DFT results

DD-PBE0 on HSE06 geometries predicts that substitutional C on the B site adjacent to substitutional Mg on the B site in hexagonal BN (at the measured lattice, charge -1, spin 1/2, about C1 symmetry, nucleus: B with 3 N at 1.44 to 1.46 Å, 2.48 Å from the atom with the most spin) (remark: this charge is never the stable one) has an isotropic hyperfine parameter a for ¹¹B of 3.89 MHz, an A_dip(¹¹B) (A∥ = A_iso + 2A_dip) of 2.79 MHz, a nuclear quadrupole coupling constant of ¹¹B of 3.38 MHz and a ∫(ρ↑ − ρ↓) dV over the atom's Voronoi cell of 0.044 electrons.